DFT results

r2SCAN meta-GGA run on Si0.5Ge0.5(100)-(2×1), with one H on each dimer atom, then modified (added HCl: 2.4 per nm²), recoil ejection of GeH2 from the surface, kick along the outward normal to the group GeH2 as a whole, which has 2 Ge-Si bonds to the surface and whose Ge lies 3.18 Å below the highest atom, 1.22 nm² cell at 0 K (remark: Bader's method divides the host's own bonds unreliably) finished: Bader charge of the kicked Ge (before the kick) = 0.35 e, mean Bader charge of the Si bonded to it (before the kick) = 0.18 e